{"formula": "LaMg2Cu2", "sg": "I4/mmm", "xc": "LDA+SOC", "density of states within about 0.2 eV of the Fermi energy [states/eV per atom]": 0.667}
{"formula": "hexagonal ZrZn3", "sg": "P63/mmc, No. 194", "xc": "DFT (r2SCAN)", "density of states within about 0.2 eV of the Fermi energy [states/eV per atom]": 0.395}
{"formula": "Sc3MgAg2", "sg": "P4/mmm", "xc": "DFT-PBEsol", "density of states within about 0.2 eV of the Fermi energy [states/eV per atom]": 1.016, "Voigt–Reuss–Hill shear modulus [GPa]": 29.23, "Hill-averaged Young's modulus [GPa]": 76.79, "single-crystal elastic constant C11 [GPa]": 102.4, "single-crystal elastic constant C12 [GPa]": 58.61, "single-crystal elastic constant C13 [GPa]": 61.19}
{"formula": "hexagonal NbAu2", "sg": "P6/mmm, No. 191", "xc": "HISS+SOC", "density of states within about 0.2 eV of the Fermi energy [states/eV per atom]": 0.211, "average vF [10⁵ m/s]": 7.952}
{"formula": "TaPd2Ni", "sg": "P4/mmm", "case": "-3.6% biaxial strain in the (001) plane", "xc": "DFT (LDA)", "density of states within about 0.2 eV of the Fermi energy [states/eV per atom]": 1.699, "average vF [10⁵ m/s]": 1.778, "largest local spin magnetic moment μ_spin [μ_B]": 0.000, "E_strain [meV atom⁻¹]": 44.76, "mean in-plane stress (negative in compression) [GPa]": -15.13}
{"formula": "tetragonal FeNiSi2", "sg": "P4/mmm, No. 123", "xc": "DFT (r2SCAN)", "density of states within about 0.2 eV of the Fermi energy [states/eV per atom]": 0.271, "average vF [10⁵ m/s]": 5.936, "spin polarization near EF [%]": -9.94, "largest local spin magnetic moment μ_spin [μ_B]": 1.374}
{"formula": "tetragonal Rh", "sg": "I4/mmm, No. 139", "xc": "AM05", "density of states within about 0.2 eV of the Fermi energy [states/eV per atom]": 1.536, "average vF [10⁵ m/s]": 5.118}
{"formula": "tetragonal TiPdCuAu", "sg": "I-4m2, No. 119", "xc": "revTPSS", "density of states within about 0.2 eV of the Fermi energy [states/eV per atom]": 0.666, "average vF [10⁵ m/s]": 2.586, "spin polarization near EF [%]": 39.92, "largest local spin magnetic moment μ_spin [μ_B]": 0.361}
{"formula": "ZnTaN2", "sg": "P4/mmm", "xc": "LDA (VWN)", "density of states within about 0.2 eV of the Fermi energy [states/eV per atom]": 0.207, "average vF [10⁵ m/s]": 8.122}
{"formula": "rhombohedral Sc4Zn3Si", "sg": "R-3m, No. 166", "xc": "DFT-PBEsol", "density of states within about 0.2 eV of the Fermi energy [states/eV per atom]": 0.683, "Voigt–Reuss–Hill shear modulus [GPa]": 48.66, "Hill-averaged Young's modulus [GPa]": 123.3, "single-crystal elastic constant C11 [GPa]": 175.4, "single-crystal elastic constant C12 [GPa]": 54.73, "single-crystal elastic constant C13 [GPa]": 34.97}
{"formula": "tetragonal Ti3Mn2Pd", "sg": "P4/mmm, No. 123", "case": "lattice parameters set to Hf3Mn2Pd values", "xc": "BLYP", "density of states within about 0.2 eV of the Fermi energy [states/eV per atom]": 0.580}
{"formula": "orthorhombic Sn2GeSi", "sg": "Pmm2, No. 25", "case": "+0.75% biaxial strain parallel to (001)", "xc": "r2SCAN-L", "density of states within about 0.2 eV of the Fermi energy [states/eV per atom]": 0.047}
{"formula": "TiFe2Co2Au", "sg": "Imm2", "xc": "DFT (LDA)", "remark": "doubtful", "density of states within about 0.2 eV of the Fermi energy [states/eV per atom]": 0.853, "spin polarization near EF [%]": -40.30, "largest local spin magnetic moment μ_spin [μ_B]": 2.191}
{"formula": "Ir5Pt", "sg": "Cmmm", "case": "+2% biaxial strain in the (001) plane, other dimensions held", "xc": "DFT-PBEsol", "density of states within about 0.2 eV of the Fermi energy [states/eV per atom]": 1.068, "E_strain [meV atom⁻¹]": 28.16, "mean in-plane stress (negative in compression) [GPa]": 14.93}
{"formula": "orthorhombic ScLaSi2", "sg": "Amm2, No. 38", "xc": "WC", "density of states within about 0.2 eV of the Fermi energy [states/eV per atom]": 0.803, "average vF [10⁵ m/s]": 2.536}
{"formula": "trigonal HfZr3In2", "sg": "P-3m1, No. 164", "xc": "DFT-PBEsol", "density of states within about 0.2 eV of the Fermi energy [states/eV per atom]": 1.060}
{"formula": "tetragonal Ti2Ni", "sg": "I4/mmm, No. 139", "case": "biaxially strained by +2.4% in the (001) plane, cell otherwise fixed", "xc": "DFT (r2SCAN)", "density of states within about 0.2 eV of the Fermi energy [states/eV per atom]": 0.733, "average vF [10⁵ m/s]": 3.615, "E_strain [meV atom⁻¹]": 17.10, "mean in-plane stress (negative in compression) [GPa]": 7.502}
{"formula": "tetragonal TaAl", "sg": "P4/nmm, No. 129", "xc": "r2SCAN+SOC", "density of states within about 0.2 eV of the Fermi energy [states/eV per atom]": 0.582, "average vF [10⁵ m/s]": 4.840}
{"formula": "rhombohedral VFe2Ni", "sg": "R-3m, No. 166", "xc": "optB86b-vdW", "density of states within about 0.2 eV of the Fermi energy [states/eV per atom]": 1.251, "average vF [10⁵ m/s]": 2.560, "spin polarization near EF [%]": -24.64, "largest local spin magnetic moment μ_spin [μ_B]": 2.075}
{"formula": "Mg2TiRh4In", "sg": "P4/mmm", "xc": "WC", "remark": "doubtful: the average over energy may be far from the value at the Fermi level itself, and can even change the other way", "density of states within about 0.2 eV of the Fermi energy [states/eV per atom]": 0.236}
{"formula": "rhombohedral Lu2IrNi3", "sg": "R-3m, No. 166", "xc": "r2SCAN-L", "density of states within about 0.2 eV of the Fermi energy [states/eV per atom]": 0.907}
{"formula": "tetragonal LaY2Cd", "sg": "P4/mmm, No. 123", "case": "lattice parameters set to LaY2In values", "xc": "rev-vdW-DF2", "density of states within about 0.2 eV of the Fermi energy [states/eV per atom]": 1.342, "average vF [10⁵ m/s]": 2.559}
{"formula": "Pd", "case": "uniaxial [110] strain of +2.4%", "xc": "hybrid DFT (HSE06)", "density of states within about 0.2 eV of the Fermi energy [states/eV per atom]": 1.507, "average vF [10⁵ m/s]": 3.764}
{"formula": "tetragonal TiTaWAl", "sg": "P4mm, No. 99", "xc": "HISS+SOC", "density of states within about 0.2 eV of the Fermi energy [states/eV per atom]": 0.356, "average vF [10⁵ m/s]": 4.052}
{"formula": "tetragonal ZnLaRu2Ge2", "sg": "P4mm, No. 99", "xc": "hybrid DFT (HSE06)", "density of states within about 0.2 eV of the Fermi energy [states/eV per atom]": 0.294}
{"formula": "orthorhombic BaSrPdAg", "sg": "Amm2, No. 38", "case": "+1% biaxial strain parallel to (001)", "xc": "MS1", "density of states within about 0.2 eV of the Fermi energy [states/eV per atom]": 0.519, "average vF [10⁵ m/s]": 4.816, "E_strain [meV atom⁻¹]": 0.871, "mean in-plane stress (negative in compression) [GPa]": 0.475}
{"formula": "tetragonal Ba2P", "sg": "I41/amd, No. 141", "xc": "DFT (LDA)", "density of states within about 0.2 eV of the Fermi energy [states/eV per atom]": 0.699}
{"formula": "tetragonal FePtSi2", "sg": "P4/mmm, No. 123", "xc": "r2SCAN+SOC", "density of states within about 0.2 eV of the Fermi energy [states/eV per atom]": 0.268, "largest local spin magnetic moment μ_spin [μ_B]": 1.713, "highest atom-resolved orbital moment mL in absolute value [μ_B]": 0.009}
{"formula": "tetragonal perovskite SrRuO3", "sg": "I4/mcm, No. 140", "case": "uniaxial [001] strain of +2%", "xc": "DFT (LDA)", "density of states within about 0.2 eV of the Fermi energy [states/eV per atom]": 0.725, "spin polarization near EF [%]": -9.22, "largest local spin magnetic moment μ_spin [μ_B]": 0.769, "measured": "unstrained SrRuO3 (perovskite, Pnma): ordered moment 1.4 μB (for Ru, neutron diffraction)"}
{"formula": "cubic MgYPdCu", "sg": "F-43m, No. 216", "xc": "DFT (r2SCAN)", "density of states within about 0.2 eV of the Fermi energy [states/eV per atom]": 0.610, "average vF [10⁵ m/s]": 6.151, "intraband plasma frequency ωp (isotropic average) [eV]": 6.166, "direction-averaged ρλ [10⁻¹⁶ Ω m²]": 9.062}
{"formula": "Ni5Al", "sg": "Cmmm", "xc": "PBEsol+SOC", "density of states within about 0.2 eV of the Fermi energy [states/eV per atom]": 1.175, "largest local spin magnetic moment μ_spin [μ_B]": 0.267, "highest atom-resolved orbital moment mL in absolute value [μ_B]": 0.022}
{"formula": "tetragonal Rb2AuF5", "sg": "P4/mmm, No. 123", "case": "lattice parameters set to Rb2CuF5 values", "xc": "MGGAC", "density of states within about 0.2 eV of the Fermi energy [states/eV per atom]": 0.635}